A (001) slab of monoclinic KTaO8P2 (No. 14) was studied in DFT (r2SCAN), where its ionization energy equals 7.49 eV. Within DFT (r2SCAN), a (112) slab of tetragonal In2SbAs (No. 115) is found to have an ionization energy of 4.86 eV. Within r2SCAN+rVV10, a (001) slab of triclinic V8MgO20 (No. 2) is found to have an ionization energy of 5.50 eV. Within r2SCAN+rVV10, a (001) slab of tetragonal HgAg2SiS4 (No. 121) is found to have an ionization energy of 5.23 eV.